amorphous InGaZnO4 of low density (5.24 g/cm³), O atom (bonded to 3 In and 1 Zn; to 3 In without the defect; 3.29 Å from the defect) at an O vacancy holding one H (charge -1; as H on metal; the missing O was bonded to 1 In, 1 Ga and 1 Zn; nearest metals Zn at 1.5 Å, Ga at 1.9 Å, In at 2.2 Å, Zn at 2.7 Å and In at 3.1 Å) | r2SCAN (remark: not checked against measurements; a learned potential made the glass; metals trap two of the electrons, and in HSE06 such forms are almost never as stable as charge +1; without the cell's charged background, about 0.2 eV higher per unit of positive charge; with the core hole its sign may differ) | O 1s BE shift (initial state only) vs. mean O BE of the defect-free film: 0.17 eV | O 1s binding energy shift without final-state effects, relative to the same atom in the absence of the defect: 0.36 eV